Within r²SCAN, the (100) surface plane of monoclinic Zr5Ni2 [C2/c] (7.6-Å-thick slab) is found to have an E_surf of 1.88 J/m^2.